Computed values

DFT-PBEsol predicts that (In + Cl)-doped rutile TiO₂ (16-f.u. cell, 1 Ti replaced with In, 1 O replaced with Cl) (lowest-energy config. found, stress = 0, SG Cm, ideal rutile axes, a ≤ b) (remark: not checked against measurements; the rutile cell can't hold a distortion that may lower it; undoped rutile TiO2 comes out much too soft; includes local shifts around the defects) has a mean Ti polar displacement along the a axis of 0.010 Å, a b component of the average Ti polar displacement of 0.038 Å and a c component of the average Ti polar displacement of 0.000 Å.

DFT-PBEsol gives rutile TiO2 with 1 Lu for Ti and 1 interstitial H in 16 formula units (lowest arrangement found, stress-free, space group P1, the ideal rutile cell's axes a ≤ b) (remark: not checked against measurements; the rutile cell can't hold a distortion that may lower it; undoped rutile TiO2 comes out much too soft; includes local shifts around the defects) a mean Ti polar displacement along the a axis of 0.023 Å, a b component of the average Ti polar displacement of 0.014 Å and a c component of the average Ti polar displacement of 0.037 Å.